DFT results

RuRh5Al6(001) surface [Immm], 18.9 Å film by optB88-vdW (remark: doubtful: it includes the strain energy of another functional's geometry) => E_surf 2.16 J m-2
ZrRuCoGa [F-43m], (110) surface, 8.6 Å film by PBEsol => electronic density of states near the Fermi level (within about 0.2 eV) 0.583 states/eV per atom
PtSe4 [P21/c], two-dimensional structure, 1 layer by HSE06+D3(BJ) (remark: doubtful: it includes the strain energy of another functional's geometry) => ΔE_f -0.05 eV atom⁻¹
ZrTiN [C2/m], (010) surface, 4.7 Å film by r2SCAN => average nearest-neighbor distance 2.017 angstrom, slab thickness between the outermost nuclei 3.127 angstrom, minimum nearest-neighbour distance 1.913 angstrom